Calculated properties

## wurtzite Al0.67Sc0.33N(0001) film sandwiched between two Mo(110) electrodes under short-circuit boundary conditions, 8 cation planes thick, ordered alloy with zigzag chains of the rarer cation, bcc Mo strained to fit the film, abrupt single-domain model, polarized from bottom to top, with one N vacancy in the layer of cation plane 3 from the bottom, one per 83 Å², neutral cell, planes counted from the interface that the polarization points away from
r2SCAN+rVV10 results
remark: not checked against measurements
cation–anion polar displacement along the film normal in cation plane 7: 0.53 Å
cation–anion polar displacement along the film normal in cation plane 8: 0.56 Å

## a shorted capacitor of wurtzite ZnO (0001) between Ta(110) electrodes, 8 cation planes thick, bcc Ta strained to fit the film, single domain, planes counted from the interface that the polarization points away from
r2SCAN+rVV10 results
remark: not checked against measurements; an electrode reconstructed; an interface reacted
cation–anion polar displacement along the film normal in cation plane 7: 0.67 Å
cation–anion polar displacement along the film normal in cation plane 8: -1.35 Å

## a shorted capacitor of wurtzite Al0.67Sc0.33N (0001) between Al(111) electrodes, 8 cation planes thick, ordered alloy with zigzag chains of the rarer cation, fcc Al strained to fit the film, abrupt single-domain model, polarized from bottom to top, with one N vacancy in the layer of cation plane 5 from the bottom, one per 55 Å², neutral cell, planes counted from the interface that the polarization points away from
r2SCAN+rVV10 results
remark: not checked against measurements; an electrode reconstructed
cation–anion polar displacement along the film normal in cation plane 7: 0.55 Å
cation–anion polar displacement along the film normal in cation plane 8: 0.59 Å

## wurtzite Al0.67Sc0.33N(0001) film sandwiched between two W(110) electrodes under short-circuit boundary conditions, 10 cation planes thick, ordered alloy with zigzag chains of the rarer cation, bcc W strained to fit the film, abrupt single-domain model, planes counted from the interface that the polarization points away from
r2SCAN+rVV10 results
remark: not checked against measurements
cation–anion polar displacement along the film normal in cation plane 7: 0.52 Å
cation–anion polar displacement along the film normal in cation plane 8: 0.52 Å
cation–anion polar displacement along the film normal in cation plane 9: 0.51 Å
cation–anion polar displacement along the film normal in cation plane 10: 0.55 Å